First-principles data

Q: What does r2SCAN + spin-orbit coupling give for electrons in Cd₂Os(CN)₆ (No. 162)?
A: The Seebeck coefficient at 300 K and a carrier concentration of 1e+18 cm⁻³ is -446 μV/K, the Seebeck coefficient at 300 K and a carrier concentration of 1e+19 cm⁻³ is -253 μV/K, the Seebeck coefficient at 300 K and a carrier concentration of 1e+20 cm⁻³ is -96 μV/K and the Seebeck coefficient at 300 K and a carrier concentration of 1e+21 cm⁻³ is -71 μV/K.